First-principles data

With HSE06 ΔSCF on r2SCAN+rVV10 geometries, we obtain for a surface As atom (bonded to 3 Ga, and to Al of the adsorbate; 0.2 Å below the adsorbate-free surface's top heavy atom) beside intact adsorbed AlMe2Cl on clean GaAs(110) (coverage = 0.74/nm2) (remark: its lab check passed, but had no case like this; its calibration, in a metal, may not carry over) a core-level As 3d5/2 binding energy (from the vacuum level of the adsorbate-free surface, calibrated to one measured line) of 45.93 eV.

Calculations on Al(CH3CH(CH2)CH3)(acac) adsorbed on Al-terminated NiAl(100) (acac: acetylacetonate) with rev-vdW-DF2 yield a shortest bond from adsorbate C to surface Al of 2.07 Å, a shortest bond from adsorbate O to surface Al of 1.82 Å, a longest Al-C bond length within the adsorbate of 2.48 Å, a longest C-C bond length within the adsorbate of 1.54 Å, a Al-O bond length within the adsorbate of 1.85 Å and a longest C-O bond length within the adsorbate of 1.60 Å.

With HSE06, we obtain for the La(Hf)-Nb(Hf) complex in m-hafnium oxide (charge +1, spin 1/2, about C1 symmetry, nucleus: Hf with 7 O at 2.03 to 2.28 Å, 2.21 Å from the atom with the most spin) (remark: the isotropic part lacks core polarization) a principal ¹⁷⁷Hf hyperfine value (smallest in size) of -0.56 MHz, a principal ¹⁷⁷Hf hyperfine value (middle in size) of -0.66 MHz and a principal ¹⁷⁷Hf hyperfine value (largest in size) of 7.83 MHz.

With r2SCAN molecular dynamics, we obtain for one impact of a neutral 4 eV Xe atom on adsorbate-free Pt(111) (45° off normal, 0 K slab, initial line of flight 1.61 and 0.84 Å from two Pt atoms of the top layer, depth z positive into the slab from the outermost host atom) (remark: one trajectory, not a mean) a kinetic energy of the projectile (at 1.3 fs) of 4.06 eV, a kinetic energy of the projectile (at 27.2 fs) of 4.09 eV, a kinetic energy of the projectile (at 53.7 fs) of 4.12 eV, a kinetic energy of the projectile (at 80.1 fs) of 4.06 eV, a kinetic energy of the projectile (at 107.1 fs) of 3.67 eV and a kinetic energy of the projectile (at 130.4 fs) of 2.43 eV.

With r2SCAN+rVV10 on r2SCAN geometries, we obtain for one impact of a neutral 25 eV Xe atom on (2×1)-reconstructed silicon (100) surface with one chlorine atom bonded to each dimer atom (perpendicular incidence, path 1.91 Å from one Si lying 1.2 Å below the top and 0.14 Å from a second Si lying 2.5 Å below the top, slab temperature 0 K) (remark: not checked against measurements; not converged with the k-mesh; a longer run might end differently; one trajectory, not a mean) a lasting energy change (of the relaxed slab holding the Xe and whatever left it, at rest, over the untouched slab and the free projectile) of 7.72 eV.

Calculations on a Zn atom (bonded to 5 O at 1.97 to 2.23 Å) in amorphous In-Ga-Zn oxide (In:Ga:Zn = 2:1:2) (defect-free, quenched sample 6) with HSE06 on r2SCAN geometries (remark: such values missed their lab check; a learned potential made the glass) yield a quadrupole coupling C_Q of ⁶⁷Zn of -19.7 MHz.

With HSE06, we obtain for the La(Zr) defect in zirconia (ZrO2) (P42/nmc) (remark: less sure for a partly filled d or f shell; the host's gap may be too narrow; not checked against measurements) a transition level above valence band (+1/-1) of 1.48 eV and a transition level below conduction band (+1/-1) of 4.23 eV.

With r2SCAN+rVV10, we obtain for non-polar orthorhombic (Pbcn) Hf0.5Zr0.5O2 with Zn on 3.12% of the cation sites and W on 3.12% of the cation sites (stress-free, one quasi-random Hf15Zr15ZnWO64 cell) (remark: not checked against measurements) an energy relative to the polar Pca21 phase of 67.0 meV per formula unit.

Calculations on Cl_C at the Si-core 90° Shockley partial in the basal plane of silicon carbide (SiC) (P63mc) (4H polytype, Burgers vector 1/3⟨1-100⟩, line along ⟨11-20⟩, glide plane (0001), core structure: glide set, with the single-period reconstruction, one defect per 12.3 Å of line) with HSE06 on r2SCAN geometries (remark: the same calculation in r2SCAN missed its lab check in Si; an electronic state is unsure) yield a binding energy to the dislocation (positive if they attract, Fermi level 0.76 eV above the valence band) of 1.40 eV and a binding energy to the dislocation (positive if they attract, Fermi level 2.61 eV above the valence band) of 2.55 eV.

Calculations on the Pt(In) defect in cubic indium phosphide (F-43m) (charge +1, spin 1, about Cs symmetry, nucleus: P with 1 Pt at 2.36 Å and 3 In at 2.60 to 2.61 Å, 2.36 Å from the atom with the most spin) with r2SCAN on HSE06 geometries (remark: the ground state is unsure; the isotropic part lacks core polarization) yield an isotropic ³¹P hyperfine coupling a of 156 MHz and an axial ³¹P hyperfine coupling b (A∥ = a + 2b) of 30.4 MHz.

With r2SCAN ΔSCF on r2SCAN+rVV10 geometries, we obtain for a Cl atom (in Cl3Si; bonded to Si) of the adsorbed product of the step SiCl4 → SiCl3* + Cl* on bare W(110) (coverage 0.88 per nm²) (remark: its lab check passed, but had no case like this; the product may have lower forms; a charge-transfer final state, so the main line may lie higher) a core-level Cl 2p3/2 binding energy (from the Fermi level, calibrated to one measured line) of 199.05 eV.

Calculations on vacancy-assisted Zr migration in tantalum hemicarbide (Ta2C) (P-3m1) (Ta-site substitutional–vacancy pair, vacancy also on the Ta site) with r²SCAN (remark: this method missed its lab check) yield an activation energy of diffusion at a fixed vacancy concentration of 3.27 eV.

With CCSD(T) with measured sublimation enthalpies and rev-vdW-DF2's formation energy of the solid, we obtain for the reaction of 10 TiF4(g) with 12 SiHCl3(g) to give TiSi2(s), 9 TiCl4(g), 10 SiF4(g) and 6 H2(g) a reaction enthalpy at 298 K of -15.67 eV.

Calculations on an O atom (bonded to 1 In and 3 Zn; to 2 In and 2 Zn without the defect; 3.14 Å from the defect) at an O vacancy with one H 2.5 Å away (charge -1; as H on metal; the missing O was bonded to 2 In and 2 Zn; the metals nearest to the vacant site are In at 1.6 Å, In at 1.9 Å, In at 2.5 Å, Zn at 2.5 Å and Zn at 2.8 Å) in a-In–Ga–Zn–O with cation ratio In:Ga:Zn = 5:1:6 with r²SCAN (remark: such values missed their lab check; a learned potential made the glass; it may ionize in a larger cell; metals trap two of the electrons, and in HSE06 such forms are almost never as stable as charge +1; includes a lasting rearrangement of the glass) yield a quadrupole coupling C_Q of ¹⁷O of -1.72 MHz and a field-gradient asymmetry η of 0.69.

With r2SCAN+rVV10 on r2SCAN geometries, we obtain for the recoil ejection of GaF from the surface of rearranged form of fluorinated β-Ga2O3(010), with terminal F and bridging F (GaF (bridging ligands included) kicked normal to and out of the surface, 2 Ga-O, 3 Ga-F and 1 F-Ga bonds to the surface, Ga lying 1.57 Å below the top atom, 1.37 nm² lateral cell, 0 K) (remark: not checked against measurements) a frozen-atom removal energy (to take neutral GaF far away with every atom frozen) of 11.04 eV.

Calculations on the reaction SiH4* + Cl* → SiH3* + HCl* on Ni-terminated δ-Ni2Si(100) (axes b < a < c) precovered with 5.7 Cl per nm² (1.05 nm² surface supercell) with rev-vdW-DF2 (remark: this method missed its lab check on clean surfaces' barriers; an adsorbed state may be short-lived; the barrier may be too high, as the path starts above the reactants' lowest state) yield a reverse activation barrier from the separately adsorbed products of 1.26 eV.

With r2SCAN+rVV10, we obtain for the etch step (*C)2CH2 + H(g) → (*C)CH3 + *C• (H• breaking the C-C back bond; once the site has reacted with 1 H2) on 2×1 dimer-reconstructed diamond(100) surface, one H per dimer atom (surface unit cell of 1.01 nm²) (remark: this method missed its lab check on barriers; semilocal DFT tends to lower or remove radicals' barriers) an activation barrier (from the adsorbed state) of 1.38 eV, a transition-state energy (relative to the separated reactants) of 1.29 eV, a reverse barrier of 1.43 eV and an overall barrier (largest rise from any state to a later one) of 1.38 eV.

With r2SCAN+rVV10, we obtain for the Ir(Ga) defect in zinc-blende gallium antimonide (F-43m) a distance from the Ir atom to its nearest neighbour, Sb (charge +1) of 2.55 Å, a displacement of the Ir atom from the lattice site (charge +1) of 0.00 Å, a distance from the Ir atom to its nearest neighbour, Sb (charge 0) of 2.53 Å, a displacement of the Ir atom from the lattice site (charge 0) of 0.18 Å, a distance from the Ir atom to its nearest neighbour, Sb (charge -1) of 2.53 Å and a displacement of the Ir atom from the lattice site (charge -1) of 0.17 Å.

With r2SCAN+rVV10, we obtain for the reaction (O)2Si(SiCl3)Cl* + H2O → (O)2Si(SiCl3)(OH)* + HCl (co-reactant's ligand exchange; following O-H* + Si2Cl6 → O-Si(SiCl3)Cl2* + HCl and then O-H* + O-Si(SiCl3)Cl2* → (O)2Si(SiCl3)Cl* + HCl; the grafted Si is bonded to two O of the surface; SiCl3 = trichlorosilyl) on amorphous SiO2 with 4.1 OH per nm² (1.45 nm² cell) (remark: one patch of a glass that a learned potential made) a Hirshfeld charge of the reacting Cl atom (at the transition state) of -0.28 e, a Hirshfeld charge of the reacting O atom (at the transition state) of -0.15 e, a Hirshfeld charge of the reacting H atom (at the transition state) of 0.13 e, a highest occupied level of the slab (after the step, with any gaseous product gone, relative to vacuum) of -7.65 eV and a lowest unoccupied level of the slab (after the step, with any gaseous product gone, relative to vacuum) of -2.16 eV.

With transition-state theory with Eckart tunneling on CCSD(T)//ωB97X-D3(BJ), we obtain for gas-phase silyl group transfer between ZrF4 and SiH2Cl2 producing Zr(SiHCl2)F3 and HF (remark: not checked against measurements; its basis overbinds saddles with such heavy atoms, so the barrier is probably too low) a log10 of the rate constant in cm³ molecule⁻¹ s⁻¹ (100 °C, high-pressure limit) of -42.7, a log10 of the rate constant in cm³ molecule⁻¹ s⁻¹ (200 °C, high-pressure limit) of -36.6, a log10 of the rate constant in cm³ molecule⁻¹ s⁻¹ (300 °C, high-pressure limit) of -32.6 and a log10 of the rate constant in cm³ molecule⁻¹ s⁻¹ (400 °C, high-pressure limit) of -29.8.

With optB88-vdW//rev-vdW-DF2, we obtain for Ti(CH3)Cl3* dissociation to Ti(CH3)Cl2* + Cl* on the TiN(100) surface exposing both N and Ti (remark: the same calculation in rev-vdW-DF2 missed its lab check) an activation barrier from the adsorbed reactant of 1.06 eV and an energy of the transition state relative to the gas-phase reactant of -2.53 eV.

With RPBE, we obtain for Ni segregated to the coincidence interface between Ru(0001) and TiN(001) (Γ = 1/1.01 atoms/nm², 16:11 interface supercell, twisted by 4.3°, TiN lattice strained 3.1% and -0.2%) (remark: not checked against measurements; an idealized interface, with no sites tried inside the TiN) a segregation energy from a substitutional site in bulk Ru (negative if bound) (most stable site) of -1.09 eV.

Calculations on the protonolysis reaction VCl4 + CH3CH(CH3)OH → V(CH3CH(CH3)O)Cl3 + HCl in the gas phase with ωB97X-D3(BJ) yield a reaction entropy at 298 K and 1 bar of -17.2 J/(mol K) and a zero-point contribution to the reaction enthalpy of -10.7 kJ/mol.

Calculations on gaseous Co(CO)2(NO)(PMe3) (name: dicarbonyl(nitrosyl)(trimethylphosphine)cobalt) with binary-encounter-Bethe (BEB) theory on Hartree-Fock orbitals with an ωB97M-V threshold (remark: not checked against measurements; its ionization threshold is unsure; spin-contaminated) yield an electron-impact ionization rate coefficient (Maxwellian electrons, kT = 2 eV) of 7.7e-16 m³/s, an electron-impact ionization rate coefficient (Maxwellian electrons, kT = 3 eV) of 4.3e-15 m³/s, an electron-impact ionization rate coefficient (Maxwellian electrons, kT = 5 eV) of 2.4e-14 m³/s and an electron-impact ionization rate coefficient (Maxwellian electrons, kT = 10 eV) of 1.3e-13 m³/s.

Calculations on the dissociation RuCl2(CO)3* → RuCl(CO)3* + Cl* on the mixed Ru/Si-terminated RuSi(110) surface (CsCl structure) precovered with 16.5 Ru atoms per nm² (0.97 nm² surface supercell) with harmonic transition-state theory on RPBE//rev-vdW-DF2 (remark: the program warned about an electronic state; no saddle, as the path falls straight to the products; may be too fast, as any rise to the separated fragments isn't counted; further bonds break past the saddle) yield a log10 of the reaction probability per collision from the gas (300 °C) of 0.0.

Calculations on a surface Si atom (bonded to 4 Co and Si, and to Ti of the adsorbate; 1.5 Å below the adsorbate-free surface's top heavy atom) beside reacted TiBr4 (split into Br3Ti (on Co and Si) and Br (on Co and Si)) on uncovered (111) face of CoSi2 with a terminal silicon–cobalt–silicon trilayer (coverage = 0.91/nm2) with r2SCAN on r2SCAN+rVV10 geometries (remark: other products may be lower) yield a Bader charge of Si (ground state) of 0.61 e and a Bader charge of Si (with the core hole, counting its charge) of -0.44 e.

Calculations on the ligand transfer F* + Ga(CH3)3 → CH3* + GaF(CH3)2, which hands CH3 to a top Zn atom (originally bonded to 4 F and 1 O) on fluorine-passivated wurtzite ZnO(10-10) with 11.9 fluorine atoms per nm² (surface unit cell of 1.34 nm²) with r2SCAN+rVV10 (remark: not checked against measurements; the surface is metastable, as it has a lower form) yield an energy of the most strongly bound state found (relative to the separated reactants) of -1.62 eV and a reaction energy (from the most strongly bound state found to the separated products) of 1.85 eV.

With LAK on r2SCAN geometries, we obtain for β-Ga2O3 (space group C2/m) doped with 6.3×10²⁰ cm⁻³ P substituting for 1.67% of the Ga (neutral dopant in a periodic supercell, site coordinated by 4 O, undoped r2SCAN lattice parameters, C_s site symmetry, without SOC) (remark: the same calculation in HSE06 missed its lab check) a calculated change in the band gap (undoped host with as many electrons in jellium) of -0.007 eV, a rise of the absorption edge (undoped host with as many electrons in jellium) of 1.200 eV, an optical effective mass (undoped host with as many electrons in jellium) of 0.456 m_e and a unscreened plasma energy (undoped host with as many electrons in jellium) of 1.96 eV.

With r²SCAN, we obtain for one impact of a neutral 25 eV Ar atom on single free-standing layer of hexagonal BN (incident along the normal, on a line that passes 0.71 Å from B at the top and 0.73 Å from N at the top, slab at 0 K, at the moment of the greatest force on the projectile) (remark: not checked against measurements; one trajectory, not a mean) a potential energy (relative to the slab at rest and the projectile far away) of 11.91 eV.

With r²SCAN, we obtain for the In(Ga)-Li(i) complex in wurtzite gallium nitride (net charge +1 e) a Bader charge of N (one atom 0.1 Å from the defect's centre) of -1.65 e, a Bader charge of Ga (mean over 3 atoms 2.0 Å from the defect's centre) of 1.59 e, a Bader charge of N (one atom 3.1 Å from the defect's centre) of -1.62 e, a Bader charge of N (mean over 2 atoms 3.2 Å from the defect's centre) of -1.66 e, a Bader charge of N (mean over 2 atoms 3.3 Å from the defect's centre) of -1.60 e and a Bader charge of N (one atom 3.4 Å from the defect's centre) of -1.60 e.

With HSE06, we obtain for interstitial C near the interface of Al2O3 on 4H-SiC(0001) (0.6 Å into the amorphous Al2O3 from interface 2, the C face, (000-1), of 4H-SiC against Al2O3, bonded to 1 C + 1 O at charge +2, bonded to 1 Al + 1 C + 1 O at charge -4) (remark: one site in one model; a metastable level; the glass itself may hold the carrier; includes a wider rearrangement of the stack; this method missed its lab check) a transition level above valence band of 4H-SiC (0/-1) of 3.00 eV, a transition level below conduction band of 4H-SiC (0/-1) of 0.14 eV, a transition level above valence band of amorphous Al2O3 (0/-1) of 5.38 eV and a transition level below conduction band of amorphous Al2O3 (0/-1) of 0.05 eV.

With r2SCAN+rVV10 with PBEsol's Born charges and ε∞, we obtain for perovskite SrTiO3 with 1 Na for Sr and 1 Ta for Ti in 8 formula units (one quasi-random cell, stress-free, space group Cm, pseudocubic axes a ≤ b ≤ c, single domain at 0 K and fixed strain) (remark: this method missed its lab check; a very soft mode makes the permittivity uncertain along one axis; the cell is polar, so this may be a frozen ferroelectric's response; omits the quantum motion that keeps real SrTiO3 non-polar) a lowest principal static permittivity of 87.2, a middle principal static permittivity of 130 and a highest principal static permittivity of 162.